Simulation summary

[r2SCAN] monoclinic Rb2CaMn2Te4 (C2/m, No. 12): mean distance between the rubidium site and the 14 closest atoms = 4.076 angstrom